| formula | system | method | remark | total ionisation cross section σ_ion for 100 eV electrons [Å²] | total ionisation cross section σ_ion for 200 eV electrons [Å²] | total ionisation cross section σ_ion for 500 eV electrons [Å²] | total ionisation cross section σ_ion for 1000 eV electrons [Å²] |
|---|---|---|---|---|---|---|---|
| gaseous AsOCl2 | name: dichlorooxoarsenic | binary-encounter-Bethe (BEB) theory on Hartree-Fock orbitals with an ωB97M-V threshold | not checked against measurements; its ionization threshold is unsure | 9.71 | 7.71 | 4.52 | 2.73 |
| gaseous TiF4(NMe3) | name: tetrafluoro(trimethylamine)titanium | binary-encounter-Bethe (BEB) theory on Hartree-Fock orbitals with an ωB97M-V threshold | not checked against measurements; Hartree-Fock's electronic state may differ from DFT's | 15.6 | 13.7 | 8.71 | 5.47 |